Computed values

Task: estimate the r2SCAN meta-GGA result for Mg2 Ru1 Si2 [No. 12].
Answer: mean Bader basin volume V_Bader of Mg 6.4 Å3, mean Bader basin volume V_Bader of Ru 24.7 Å3 and mean Bader basin volume V_Bader of Si 23.3 Å3

Q: What does r2SCAN meta-GGA give for Ba2 Ga1 In4 Mg3 [No. 115]?
A: The hyperbolic bandwidth is 0.00 eV and the average interband ε₂ between 800 and 2500 nm is 26.

Task: estimate the r2SCAN+rVV10 result for O2 Pd1 Po1 Rb5 [No. 123].
Answer: splitting between the top valence band and the next same-spin band 0.28 eV

Task: estimate the r2SCAN meta-GGA result for La3BO3N2 [Pnma].
Answer: occupation n_2p per O atom 4.7, VBM-referenced center of mass of the occupied O 2p partial DOS -2.84 eV, occupation n_2p per N atom 4.0 and VBM-referenced center of mass of the occupied N 2p partial DOS -1.92 eV